First-principles data

At the r2SCAN level, Cu substituting for Ni (16-fold site) in ZrNi5 (F-43m) (1 in 20) (remark: doubtful) shows a mean density of states in a window of roughly ±0.4 eV centred on E<sub>F</sub> of 0.871 states/eV per atom.

At the r2SCAN level, Zr<sub>2</sub>SnMoTe<sub>8</sub> (#10) (remark: not the ground state) shows a mean density of states in a window of roughly ±0.4 eV centred on E<sub>F</sub> of 0.409 states/eV per atom, a spin polarization near E<sub>F</sub> of 17.45 % and a maximum atom-resolved spin moment of 1.369 Bohr magnetons.